Simulation summary

monoclinic HfO₂ [P2₁/c, no. 14], defect pair of a Si atom occupying a Hf lattice site and a Sn atom occupying a Hf lattice site, charge -1, spin 1/2, about C1 symmetry, nucleus: Si with 4 O at 1.65 to 1.72 Å, part of the defect, 3.92 Å from the atom with the most spin / DD-PBE0 on HSE06 geometries (remark: this charge is never the stable one) / spin density integrated over the atom's Voronoi cell 0.008 electrons